Q: What does rev-vdW-DF2 give for C2H2 adsorbate on a distorted, bare cubic TaN(100) slab (molecular adsorbate, areal density 0.65 nm⁻²) (remark: the same calculation in r2SCAN+rVV10 missed its lab check; the thin slab distorts; the surface is metastable, as it has a lower form; a bond of the surface opens)?
A: The adsorption energy E_ads (negative = exothermic) is -2.11 eV.

Task: estimate the optB88-vdW//rev-vdW-DF2 result for CH2CHCCH adsorbed on Si-terminated PtSi(011) (axes b < a < c) (remark: the same calculation in rev-vdW-DF2 missed its lab check).
Answer: E_ads (negative if bound) -2.84 eV and E_f (vs. CH4(g), H2(g)) 3.96 eV

Task: estimate the ωB97M-V//r2SCAN+rVV10 result for adsorbed H on the (2×1)-reconstructed Si(100) surface with each dimer atom capped by one F (0.85 adsorbates per nm²) (remark: not checked against measurements; a bond of the surface opens).
Answer: adsorption energy E_ads (negative = exothermic) -1.41 eV and adsorption energy using one-half the total energy of free H2 as the zero 0.95 eV

Task: estimate the r2SCAN+rVV10//rev-vdW-DF2 result for CO2 on O-precovered Mo(110) (10.7 O/nm²) (A = 1.12 nm²) (remark: the same calculation in rev-vdW-DF2 missed its lab check on clean surfaces; the layer has a lower arrangement that the search missed).
Answer: E_ads (negative if bound) -0.57 eV and adsorption energy penalty vs. the clean surface (positive = weaker binding) 1.20 eV

Q: What does r2SCAN+rVV10 give for HfCp(NMe2)3 adsorbed on bare Ru(0001) (coverage 0.99 per nm², intact) (remark: this method missed its lab check)?
A: The adsorption energy E_ads (negative = exothermic) is -3.46 eV.

Q: What does optB88-vdW give for ZrCl4 on clean C54-TiSi2(001) (molecular adsorbate, areal density 0.64 nm⁻²) (remark: not checked against measurements; partly dissociated, with a bond stretched by over 18%; the thin slab distorts; the surface is metastable, as it has a lower form)?
A: The adsorption energy E_ads (negative = exothermic) is -3.84 eV.

Task: estimate the r2SCAN+rVV10//rev-vdW-DF2 result for Al(N(CH3)2)2Cl adsorbed on Al/Ir-terminated IrAl(110) (remark: the same calculation in rev-vdW-DF2 missed its lab check).
Answer: E_ads (negative if bound) -3.19 eV and formation energy (reference states: Al(s), CH4(g), NH3(g), HCl(g), H2(g)) -0.55 eV

Q: What does r2SCAN+rVV10//rev-vdW-DF2 give for CO2 adsorbed on Si-terminated hexagonal MoSi2(10-11) (remark: the same calculation in rev-vdW-DF2 missed its lab check)?
A: The E_ads (negative if bound) is -0.72 eV and the formation energy referenced to gas-phase H2O, CH4 and H2 is 1.60 eV.